{"compound": "NbW5IrPt", "space_group": "Pmm2", "method": "vdW-DF-cx", "volume [Å³/atom]": 15.8}
{"compound": "Ga3PAs2", "space_group": "Imm2", "method": "DFT (PBEsol)", "bulk modulus [GPa]": 74}